Simulation summary

Ca<sub>2</sub>CuIn (P2<sub>1</sub>/m, no. 11) | DFT-r2SCAN | density: 4.02 g/cm³ | energy above competing phases: 67 meV/atom | cohesive energy: 2.92 eV/atom | states at Fermi level: 0.62 per eV per atom
AlVBO<sub>4</sub> (Imma, no. 74) | DFT-r2SCAN | density: 4.50 g/cm³ | energy above competing phases: 273 meV/atom | cohesive energy: 6.22 eV/atom
Cd<sub>2</sub>TiF<sub>6</sub> (R-3, no. 148) | r2SCAN+U | density: 3.69 g/cm³ | energy above competing phases: 61 meV/atom
PbSi<sub>6</sub> (R-3m, no. 166) | DFT-r2SCAN | density: 3.90 g/cm³ | energy above competing phases: 89 meV/atom | cohesive energy: 4.32 eV/atom | states at Fermi level: 0.24 per eV per atom
V<sub>3</sub>Se<sub>5</sub> (C2/c, no. 15) | r2SCAN+rVV10 | density: 5.66 g/cm³ | energy above competing phases: 15 meV/atom | cohesive energy: 4.49 eV/atom | states at Fermi level: 0.24 per eV per atom
Cu<sub>4</sub>VO<sub>4</sub> (C2/m, no. 12) | r2SCAN+U | density: 5.63 g/cm³ | energy above competing phases: 134 meV/atom | states at Fermi level: 0.21 per eV per atom
CaBiO(PO<sub>4</sub>) (P-1, no. 2) | r2SCAN+rVV10 | density: 5.48 g/cm³ | energy above competing phases: -6 meV/atom | cohesive energy: 5.39 eV/atom
AlSn<sub>2</sub>Bi (P-1, no. 2) | r2SCAN+rVV10 | density: 7.52 g/cm³ | energy above competing phases: 96 meV/atom | cohesive energy: 3.21 eV/atom | states at Fermi level: 0.45 per eV per atom
Mg<sub>2</sub>NiTi<sub>5</sub>N<sub>8</sub> (R-3m, no. 166) | DFT-r2SCAN | density: 4.98 g/cm³ | energy above competing phases: 41 meV/atom | cohesive energy: 5.85 eV/atom | states at Fermi level: 0.22 per eV per atom
GaHfSbO<sub>6</sub> (P2<sub>1</sub>/c, no. 14) | r2SCAN+rVV10 | density: 7.83 g/cm³
HfMoRu (P4mm, no. 99) | DFT-r2SCAN | density: 12.65 g/cm³ | energy above competing phases: 21 meV/atom | cohesive energy: 6.65 eV/atom | states at Fermi level: 0.33 per eV per atom
MoRu<sub>3</sub> (P-6m2, no. 187) | DFT-r2SCAN | density: 11.82 g/cm³ | energy above competing phases: 108 meV/atom | cohesive energy: 6.07 eV/atom | states at Fermi level: 0.97 per eV per atom
BiNi<sub>3</sub>O<sub>6</sub> (P2<sub>1</sub>2<sub>1</sub>2<sub>1</sub>, no. 19) | r2SCAN+U+rVV10 | density: 7.64 g/cm³ | energy above competing phases: 67 meV/atom | states at Fermi level: 0.20 per eV per atom
MgTe (Pm-3n) | r2SCAN+rVV10 | density: 3.05 g/cm³ | cohesive energy: 3.04 eV/atom [experiment: MgTe (phase not stated): cohesive energy = 571 kJ/mol, or 2.96 eV per atom (heats of formation); MgTe (wurtzite, P63mc): density = 3.85 g/cm³]
ZrB<sub>3</sub> (P-3m1, no. 164) | DFT-r2SCAN | density: 5.38 g/cm³ | energy above competing phases: 53 meV/atom | cohesive energy: 6.81 eV/atom | states at Fermi level: 0.13 per eV per atom
BaSbSeS<sub>2</sub> (P2<sub>1</sub>/c, no. 14) | vdW-DF-cx | density: 4.91 g/cm³ | energy above competing phases: 31 meV/atom | states at Fermi level: 0.28 per eV per atom
PdB<sub>3</sub> (P6<sub>3</sub>/mmc, no. 194) | DFT-r2SCAN | density: 6.85 g/cm³ | energy above competing phases: 324 meV/atom | cohesive energy: 5.45 eV/atom | states at Fermi level: 0.23 per eV per atom
Sc<sub>2</sub>ZrO<sub>5</sub> (P-1, no. 2), NSP calculation | DFT-r2SCAN | density: 4.37 g/cm³ | cohesive energy: 7.25 eV/atom
Na<sub>3</sub>FeSc<sub>2</sub>Ir<sub>2</sub>O<sub>9</sub> (P6<sub>3</sub>/mmc, no. 194) | DFT-r2SCAN | density: 6.43 g/cm³ | energy above competing phases: 63 meV/atom | cohesive energy: 5.36 eV/atom | states at Fermi level: 0.00 per eV per atom
Ag<sub>3</sub>NiNbO<sub>5</sub> (P2<sub>1</sub>, no. 4) | r2SCAN+U | density: 6.77 g/cm³ | energy above competing phases: 7 meV/atom
Sc<sub>2</sub>MoN<sub>4</sub> (P6<sub>3</sub>mc, no. 186) | DFT-r2SCAN | density: 4.57 g/cm³ | cohesive energy: 6.04 eV/atom
CuSc<sub>3</sub>O<sub>5</sub> (P-1, no. 2) | DFT-r2SCAN | density: 4.11 g/cm³ | energy above competing phases: 77 meV/atom | cohesive energy: 6.58 eV/atom
Nb<sub>5</sub>N<sub>2</sub> (C2/c, no. 15) | DFT-r2SCAN | density: 8.16 g/cm³ | cohesive energy: 6.83 eV/atom | states at Fermi level: 0.495 per eV per atom
AlSi<sub>5</sub>B<sub>23</sub> (Cm, no. 8) | r2SCAN+rVV10 | density: 2.46 g/cm³ | energy above competing phases: 27 meV/atom | cohesive energy: 5.97 eV/atom